First-principles data

1. orthorhombic Pt2 Se2 Y7 (010) in Imm2, 15.1-Å-thick slab: optB88-vdW (remark: doubtful: it includes the strain energy of another functional's geometry) E_surf 1.6 J/m2
2. La2Pd2In in P4/mbm: MVS (remark: doubtful) density of states N(E) averaged over approximately EF ± 0.2 eV 0.543 states/eV per atom
3. La2Sb in Pnma, (001) surface, 10.5 Å film: r2SCAN work function Φ 2.7 eV
4. orthorhombic S4 Sn1 V1 (110) in Imma, 9.8-Å-thick slab: LDA work function Φ 5.8 eV
5. MnGaGe in P4/nmm, In substituting for Mn, 1 in 8: PBEsol+DMFT largest screened d-shell local moment in the paramagnetic phase 2.723 μB, largest instantaneous d-electron local moment 3.098 μB
6. tetragonal Ga2 Mo1 Ti3 (110) in P4/mmm, 11.3-Å-thick slab: HSEsol work function Φ 4.6 eV
7. orthorhombic Al5 Cu2 Ni1 Pt2 in Amm2: PBEsol+DMFT calculated VBM–CBM gap 0.0 eV
8. monoclinic Bi3 Sb1 Se3 Te3 in Cm, As atom occupying a Bi lattice site (site 1 of 3), substituted fraction x = 1/12: HSE06+D3(BJ) (remark: doubtful: it includes the strain energy of another functional's geometry) energy of substitution 0.8 eV
9. tetragonal Ga2 O6 Sr3 (101) in I4/mmm, 11.3-Å-thick slab: PBEsol IP 4.8 eV
10. cubic Cl6 Na1 Rb2 Y1 in Fm-3m: SevenNet-0 (machine-learned potential) ΔEf -2.2 eV/atom
11. orthorhombic Hf2 N2 O3 Zr1 in Amm2: MACE-MPA-0+D3(BJ) (machine-learned potential) Voigt–Reuss–Hill shear modulus 79.53 GPa, Young's modulus (Voigt–Reuss–Hill average) 208.4 GPa, max. Γ phonon freq. (computed cell) 664.3 cm^-1, Voigt-Reuss-Hill Poisson ratio ν_VRH 0.310, vL (polycrystal) 6.132 km s⁻¹, transverse elastic wave velocity in the polycrystal 3.215 km s⁻¹
12. tetragonal Hf1 Ni2 Si2 (100) in I4/mmm, 3.7-Å-thick slab: PBEsol calculated VBM–CBM gap 0.0 eV
13. RuBiAs in P21/c, (010) surface, 6.4 Å film: HSE06 calculated VBM–CBM gap 0.0 eV
14. Ga4Se3S in C2/m, sheet, 3 layers: r2SCAN+D3(BJ) (remark: doubtful) IP 5.6 eV
15. monoclinic ordered Ga0.6Al0.4As0.5P0.3Sb0.2 in C2: r2SCAN effective mass of electrons 0.13 m0
16. tetragonal O2 Te1 U2 (101) in I4/mmm, 7.4-Å-thick slab: PBEsol+SOC E_surf 1.1 J/m2
17. TbTlSe2 in R-3m: v2-sregTM calculated VBM–CBM gap 0.0 eV
18. CsSrCl3 in P4/mbm: BLYP volume per atom 38 Å3/atom
19. tetragonal Au12 Cu1 In3 in P4/mmm, Sn atom occupying an In lattice site (site 1 of 2), substituted fraction x = 1/6: PBEsol density of states N(E) averaged over approximately EF ± 0.4 eV 0.330 states/eV per atom
20. rhombohedral H6 Ni1 Sr1 (11-20) in R-3m, 7.0-Å-thick slab: BEEF-vdW (remark: doubtful: it includes the strain energy of another functional's geometry) E_surf 0.6 J/m2
21. orthorhombic Br1 Cl2 I1 Pd1 Rb2 in Amm2: rMGGAC (remark: doubtful) directionally averaged hole effective mass (harmonic mean) 2.437 m0
22. monoclinic Cd5 S2 Te4 Zn1 in Pm, neutral vacancy on the S sublattice (site 2 of 2), 24-atom supercell: r2SCAN mean outward NN displacement Δr around the defect -0.215 Å, largest host-atom relaxation distance 0.729 Å
23. Ag1 Fe2 S3, slab model of the (001) surface, thickness t ≈ 11 Å: PBEsol magnetic moment per atom 0.3 μB per atom
24. monoclinic Al3 Ga3 N7 Sc1 in Cm, neutral vacancy on the N sublattice (site 5 of 7), 42 atoms per supercell, pure elements as reference: r2SCAN formation enthalpy 4.3 eV
25. triclinic Ba1 Cu1 O7 P2 in P-1, neutral vacancy on the O sublattice (site 4 of 7), 44 atoms per supercell, pure elements as reference: SevenNet-l3i5 (machine-learned potential) formation enthalpy 4.0 eV
26. trigonal palladium silicide (Pd2Si) in P31m, Al atom occupying a Pd lattice site (4-fold site), substituted fraction x = 1/18: r2SCAN density of states N(E) averaged over approximately EF ± 0.4 eV 0.194 states/eV per atom
27. Mg3Sc2Au2Zn in P-4m2, neutral Sc vacancy, 32-atom cell: r2SCAN density of states N(E) averaged over approximately EF ± 0.4 eV 0.525 states/eV per atom
28. rhombohedral La2 Rh1 Se1 (11-20) in R-3m, 4.1-Å-thick slab: r2SCAN+SOC work function Φ 2.9 eV
29. cubic Au1 Pt3 in Pm-3m: r2SCAN volume per atom 16 Å3/atom
30. monoclinic Cl6 Ti1 V1 in C2/m, Ni atom occupying a vanadium lattice site, substituted fraction x = 1/4: HSE03 calculated largest energy gap near the Fermi level 1.193 eV, calculated E_LUMO − E_HOMO 1.193 eV, net spin magnetization integrated over the cell 1 μB, largest local spin magnetic moment μ_spin 2.311 μB
31. monoclinic Au6 In2 Pd1 (010) in C2/m, 4.1-Å-thick slab: HSEsol (remark: doubtful: the cells may differ in a second way, such as a distortion that only some of them made, so their differences needn't come from the stated change) density of states N(E) averaged over approximately EF ± 0.2 eV 0.176 states/eV per atom
32. hexagonal Co1 Cu1 P2 Sr2 in P-6m2, neutral vacancy on the P sublattice (next to 3 Cu), 24-atom supercell: r2SCAN+rVV10 density of states N(E) averaged over approximately EF ± 0.4 eV 0.468 states/eV per atom, spin polarization around the Fermi energy -49.33 %, largest local spin magnetic moment μ_spin 1.288 μB